{"formula": "HgPb₂S₄Sn", "sg": "P2/m", "xc": "AM05", "remark": "doubtful: it includes the strain energy of another functional's geometry", "ΔE_mix vs. Cmmm Pb₃SnS₄ and Cmmm Hg₃SnS₄ [meV atom⁻¹]": 29.87}
{"formula": "Hg₂PbS₄Sn", "sg": "Cmmm", "xc": "r²SCAN", "remark": "doubtful: the cell and its end members may not have kept one structure", "ΔE_mix vs. Cmmm Pb₃SnS₄ and Cmmm Hg₃SnS₄ [meV atom⁻¹]": 26.24}